Calculated properties

When HfTe$_2$S (P2$_1$/m) is calculated with r2SCAN+D3(BJ)-ATM, the E$_f$ is -0.93 eV atom⁻¹.

We ran vdW-DF2 on ZrIr$_2$Zn (P4/mmm) and found that its E$_f$ is -0.76 eV atom⁻¹.

We ran GGA-PBEsol on Sc7GaN8 (I4/mmm) and found that its E$_f$ is -1.80 eV atom⁻¹.

We ran HSE on Sr3BiO (Pm-3m) and found that its E$_f$ is -1.53 eV atom⁻¹.

When CdP$_2$ (I4$_1$22) is calculated with TPSS (remark: doubtful: it includes the strain energy of another functional's geometry), the E$_f$ is -0.10 eV atom⁻¹.

We ran BEEF-vdW on SrPbCu2P2 (P-3m1) and found that its E$_f$ is -0.43 eV atom⁻¹.

We ran GGA-PBEsol on TlSbF$_6$ (C2/m) and found that its E$_f$ is -2.24 eV atom⁻¹.

We ran OFR2 on Ti2Nb2CN3 (P4mm) (remark: doubtful: it includes the strain energy of another functional's geometry) and found that its E$_f$ is -1.44 eV atom⁻¹.

We ran PET-OMat-S (machine-learned potential) on MgSc$_2$Se$_2$Te$_2$ (P1) and found that its E$_f$ is -1.14 eV atom⁻¹.

We ran r²SCAN on ZrAlB$_4$ (Pmma) (superlattice with 2/2 periodicity) and found that its E$_f$ is -0.48 eV atom⁻¹.

When Ta4AlGa3B4 (Cm) is calculated with r²SCAN, the E$_f$ is -0.46 eV atom⁻¹.

We ran LDA on Ta$_3$Mo$_5$ (C2) (remark: doubtful: it includes the strain energy of another functional's geometry) and found that its E$_f$ is -0.14 eV atom⁻¹.

We ran LDA on Ag$_2$PbSeTe$_2$ (Cmc2$_1$) (remark: doubtful: it includes the strain energy of another functional's geometry) and found that its E$_f$ is 0.02 eV atom⁻¹.

We ran r²SCAN on LaAu$_2$AgAl$_2$ (P$\bar{3}$m1) and found that its E$_f$ is -0.63 eV atom⁻¹.

We ran LDA on tetrarooseveltite (BiAsO$_4$) and found that its E$_f$ is -1.61 eV atom⁻¹. In the lab, BiAsO4 (phase not stated) shows a formation enthalpy of -795.21 kJ/mol (298.15 K).

We ran MACE-MPA-0 (machine-learned potential) on NbAg$_2$Au (I4/mmm) (remark: doubtful: it relaxed to a cell whose proportions differ from the given one's by over 8%) and found that its E$_f$ is 0.24 eV atom⁻¹.

When Ba4SrTe5 (R-3m) is calculated with r²SCAN, the E$_f$ is -2.10 eV atom⁻¹.

When NaAgCdSnS$_4$ (I$\bar{4}$) is calculated with vdW-DF3-opt2, the E$_f$ is -0.63 eV atom⁻¹.

When Mg$_2$LaAgF$_8$ (I4/mmm) is calculated with PET-MAD-S 1.6 (machine-learned potential), the E$_f$ is -3.45 eV atom⁻¹.

When Cs$_2$GeF$_2$Cl$_4$ (I4/mmm) is calculated with r²SCAN, the E$_f$ is -2.09 eV atom⁻¹.

We ran HSE on MgMo4AlC2 (P-6m2) and found that its E$_f$ is -0.09 eV atom⁻¹.

We ran GGA-PBEsol on CsRb$_3$Co$_2$O$_4$ (Amm2) and found that its E$_f$ is -1.06 eV atom⁻¹.

When Pb$_2$C (I$\bar{4}$m2) is calculated with r²SCAN, the E$_f$ is 1.02 eV atom⁻¹.

When Cd$_3$SeTe$_2$ (Pmm2) is calculated with r²SCAN, the E$_f$ is -0.62 eV atom⁻¹.

We ran PBEsol+D3(BJ) on LuCdPO (R$\bar{3}$m) (remark: doubtful: it includes the strain energy of another functional's geometry) and found that its E$_f$ is -1.70 eV atom⁻¹.

We ran HSE on HfTiGe (Ima2) and found that its E$_f$ is -0.65 eV atom⁻¹.

We ran TM on HfTaTi2N2 (Pm) and found that its E$_f$ is -1.26 eV atom⁻¹.

We ran r²SCAN on HfPd$_2$Cu (I4/mmm) and found that its E$_f$ is -0.65 eV atom⁻¹.

We ran rev-vdW-DF2 on Nb$_6$RuAlC$_4$ (P$\bar{6}$m2) (remark: doubtful: it includes the strain energy of another functional's geometry) and found that its E$_f$ is -0.56 eV atom⁻¹.

We ran GGA-PBEsol on Ge5Si3 (Pm) and found that its E$_f$ is 0.03 eV atom⁻¹.

We ran LDA on NiC$_2$N$_2$SeS (Cm) and found that its E$_f$ is 0.23 eV atom⁻¹.

When half-Heusler NaCdAs is calculated with GGA-PBEsol, the E$_f$ is -0.33 eV atom⁻¹.